Calculated properties

r²SCAN predicts that orthorhombic AgMg2La (Cmcm, no. 63) has a resistivity times mean free path along worst axis of 23.4 ×10⁻¹⁶ Ω m².

r²SCAN gives tetragonal PdRhSrP2 (I-4m2, no. 119) a resistivity times mean free path along worst axis of 24.3 ×10⁻¹⁶ Ω m².

r²SCAN predicts that orthorhombic SnP2 (Cmmm, no. 65) has a resistivity times mean free path along worst axis of 18.2 ×10⁻¹⁶ Ω m².

r²SCAN predicts that orthorhombic RuV12Ge3 (Pmmm, no. 47) has a resistivity times mean free path along worst axis of 22.6 ×10⁻¹⁶ Ω m².

r²SCAN predicts that Sc6P2Se3S (C2/m) has a resistivity times mean free path along worst axis of 29.5 ×10⁻¹⁶ Ω m².

r²SCAN gives tetragonal AgMg2Y2 (I4/mmm, no. 139) a resistivity times mean free path along worst axis of 26.0 ×10⁻¹⁶ Ω m².

r²SCAN predicts that tetragonal Au2MgSrLi (I-4m2, no. 119) has a resistivity times mean free path along worst axis of 17.9 ×10⁻¹⁶ Ω m².

r²SCAN gives tetragonal InNi4La2Si3 (P-4m2, no. 115) a resistivity times mean free path along worst axis of 26.0 ×10⁻¹⁶ Ω m².

r²SCAN predicts that monoclinic ScY2CaSe4 (P2/m, no. 10) has a resistivity times mean free path along worst axis of 18.1 ×10⁻¹⁶ Ω m².

r²SCAN gives tetragonal Pt9ZrY2 (P4/mmm, no. 123) a resistivity times mean free path along worst axis of 17.5 ×10⁻¹⁶ Ω m².

r²SCAN predicts that tetragonal Al4CoLaSi2 (P4/mmm, no. 123) has a resistivity times mean free path along worst axis of 33.8 ×10⁻¹⁶ Ω m².

r²SCAN predicts that tetragonal Al7MgBa2 (P-4m2, no. 115) has a resistivity times mean free path along worst axis of 130 ×10⁻¹⁶ Ω m².